BeZnGe2As4 [I-4]
functional: r²SCAN
modulus of rigidity: 51 GPa
E-modulus: 123 GPa

Ti2Ni8IrPtAl4 [Pmmm]
functional: r²SCAN
modulus of rigidity: 95 GPa
E-modulus: 247 GPa

Sr4Cd4SbAs3F4 [P4mm]
functional: r2SCAN+rVV10
modulus of rigidity: 29 GPa
E-modulus: 73 GPa

Sc3AlO2 [P6_3/mmc]
functional: r²SCAN
modulus of rigidity: 88 GPa
E-modulus: 215 GPa

MgIn2SnN4 [Pmn2_1]
functional: r²SCAN
modulus of rigidity: 61 GPa
E-modulus: 160 GPa

CsLaO2 [R-3m]
functional: r²SCAN
modulus of rigidity: 34 GPa
E-modulus: 87 GPa

zeta-Ta4C3
functional: r²SCAN
modulus of rigidity: 189 GPa
E-modulus: 469 GPa

CsZr2N3 [P-3m1]
functional: r²SCAN
modulus of rigidity: 75 GPa
E-modulus: 189 GPa

Sc3AlO [Pm-3m]
functional: r²SCAN
modulus of rigidity: 70 GPa
E-modulus: 174 GPa

greenockite (CdS)
functional: r2SCAN+rVV10
modulus of rigidity: 16 GPa
E-modulus: 44 GPa
experiment: shear modulus = 15 GPa (hexagonal, polycrystal, 293 K), Young's modulus = 45 GPa

Ca2HfGeO6 [Cmc2_1]
functional: r²SCAN
modulus of rigidity: 60 GPa
E-modulus: 153 GPa

Hf2WC3 [P6_3/mmc]
functional: r²SCAN
modulus of rigidity: 216 GPa
E-modulus: 520 GPa

LuB3 [Pbam]
functional: r²SCAN
modulus of rigidity: 105 GPa
E-modulus: 258 GPa

Zr3BeB5 [P-62m]
functional: r²SCAN
modulus of rigidity: 214 GPa
E-modulus: 484 GPa

Tl2SrO4 [Pnma]
functional: r²SCAN
modulus of rigidity: 45 GPa
E-modulus: 119 GPa

MnFeN2 [P-3m1]
functional: r²SCAN
modulus of rigidity: 112 GPa
E-modulus: 283 GPa

PrGaSi [P-6m2]
functional: r²SCAN
modulus of rigidity: 55 GPa
E-modulus: 136 GPa

Mn2FeB2 [I-4m2]
functional: r²SCAN
modulus of rigidity: 153 GPa
E-modulus: 372 GPa

Hf2ZrO3 [P-62m]
functional: r²SCAN
modulus of rigidity: 136 GPa
E-modulus: 340 GPa

HfSi [I4_1/amd]
functional: r²SCAN
modulus of rigidity: 99 GPa
E-modulus: 246 GPa

ScTi3V4W4B8C4 [Pmm2]
functional: r²SCAN
modulus of rigidity: 201 GPa

YPaC2 [I4_1/amd]
functional: r²SCAN
modulus of rigidity: 89 GPa
E-modulus: 224 GPa

Ti4Be2O [Fd-3m]
functional: r²SCAN
modulus of rigidity: 84 GPa
E-modulus: 213 GPa

Ta2Nb10SnC4P7 [P-6m2]
functional: r²SCAN
modulus of rigidity: 124 GPa
E-modulus: 310 GPa

Li3Ga3Te2S4 [I-42d]
functional: r²SCAN
modulus of rigidity: 20 GPa
E-modulus: 51 GPa